DFT results

Task: estimate the vdW-DF3-opt2 result for a film with its surfaces parallel to the (0001) planes of Au3Cu (approximately 12 Å in thickness, {0001}-oriented in the parent hexagonal frame, zinc in place of the outermost gold) (remark: doubtful).
Answer: density of states within about 0.2 eV of the Fermi level 0.351 states/eV per atom

Task: estimate the BEEF-vdW result for the neutral niobium vacancy (4-fold site) in Nb5S2 (space group I4/mmm) (35-site supercell).
Answer: density of states within about 0.4 eV of the Fermi level 0.716 states/eV per atom

Task: estimate the r2SCAN meta-GGA result for Te substituting for S in SnS2 (space group Fd-3m) (1 in 32).
Answer: substitution energy 0.86 eV

Task: estimate the DFT (PBEsol) result for Mg2GeO4 (space group R-3).
Answer: static permittivity 6.2